Q: What does optB86b-vdW give for Rh2AlSi2 (space group P-3m1)?
A: The N(E) within ~0.2 eV of E_F is 0.223 states/eV per atom.

Q: What does LDA (VWN) give for L12 TaIr3?
A: The N(E) within ~0.2 eV of E_F is 0.382 states/eV per atom and the mean carrier speed at the Fermi energy is 5.970 10⁵ m/s.

Task: estimate the LDA result for ZrPtSSe3 (space group P3m1).
Answer: N(E) within ~0.2 eV of E_F 0.191 states/eV per atom

Q: What does r²SCAN give for ZnAg3 (space group Pmmm) (same cell size and shape as MgAg3)?
A: The N(E) within ~0.2 eV of E_F is 0.285 states/eV per atom, the mean carrier speed at the Fermi energy is 11.72 10⁵ m/s, the Drude ħω_p (rms average over x, y and z) is 8.799 eV and the orientation-averaged ρλ product is 8.899 10⁻¹⁶ Ω m².

Task: estimate the optB88-vdW result for VCu3 (space group Pm-3m).
Answer: N(E) within ~0.2 eV of E_F 0.647 states/eV per atom, mean carrier speed at the Fermi energy 3.693 10⁵ m/s, spin polarization P close to the Fermi level -10.54 % and largest on-site spin moment 2.190 μ_B

Task: estimate the GGA-PBEsol result for La2Ni2Ga (space group Immm).
Answer: N(E) within ~0.2 eV of E_F 0.751 states/eV per atom, G_H 26.57 GPa, Hill Young's modulus E_H 72.18 GPa, polycrystalline Poisson's ratio ν (Hill average) 0.358, longitudinal acoustic velocity (polycrystalline average) 3.917 km s⁻¹ and transverse sound velocity v_t of the polycrystalline aggregate 1.841 km s⁻¹

Q: What does OFR2 give for HfTaAsP (space group P-6m2)?
A: The N(E) within ~0.2 eV of E_F is 0.422 states/eV per atom.

Q: What does HSE give for NiCu2Al (space group F-43m)?
A: The N(E) within ~0.2 eV of E_F is 0.299 states/eV per atom, the mean carrier speed at the Fermi energy is 10.98 10⁵ m/s, the G_H is 41.21 GPa, the Hill Young's modulus E_H is 113.2 GPa, the elastic stiffness coefficient c11 is 158.2 GPa and the elastic stiffness coefficient c12 is 145.7 GPa.

Q: What does GGA-PBEsol give for ZrTaZn (space group Imma)?
A: The N(E) within ~0.2 eV of E_F is 1.003 states/eV per atom, the G_H is 61.64 GPa, the Hill Young's modulus E_H is 160.7 GPa, the Drude ħω_p (rms average over x, y and z) is 3.147 eV, the orientation-averaged ρλ product is 15.36 10⁻¹⁶ Ω m² and the polycrystalline Poisson's ratio ν (Hill average) is 0.304.

Task: estimate the GGA-PBEsol result for Al2SiO (space group I-42d).
Answer: N(E) within ~0.2 eV of E_F 0.082 states/eV per atom

Task: estimate the HISS result for Ti2PdPtZn2In2 (space group P-4m2).
Answer: N(E) within ~0.2 eV of E_F 0.339 states/eV per atom

Q: What does HSE give for TiWCrC3 (space group P3m1)?
A: The N(E) within ~0.2 eV of E_F is 0.179 states/eV per atom, the spin polarization P close to the Fermi level is 17.42 %, the G_H is 164.8 GPa, the Hill Young's modulus E_H is 415.5 GPa, the elastic stiffness coefficient c11 is 590.8 GPa and the elastic stiffness coefficient c12 is 147.5 GPa.